Q: What does r2SCAN+rVV10 give for the reaction Si-O + H2O → Si-OH + H-O of one molecule with one Si-O bond in organosilicate glass (SiCOH) with one methyl group to each Si (modelled as Si22C22O33H66) (at one 1.62 Å bond picked for a low transition state, with the attacked Si bonded to 3 O and 1 C, and the leaving O to 2 Si at an angle of 152° to the bond, with the molecule beside it, before it reacts) (remark: the glass is a bond-switching model)?
A: The Si(attacked)–O(leaving) distance is 1.61 Å, the distance from the molecule-derived O to the attacked Si site is 3.15 Å, the distance between the O of the molecule and the transferred H is 0.97 Å and the distance between the leaving-group oxygen and the transferring hydrogen is 2.86 Å.

Task: estimate the CCSD(T)//ωB97X-D3(BJ) result for the gas-phase dissociative electron attachment e⁻ + AlH(NHtBu) → AlH⁻ + NHtBu (remark: not checked against measurements).
Answer: thermochemical threshold E$_{th}$(0 K) 2.60 eV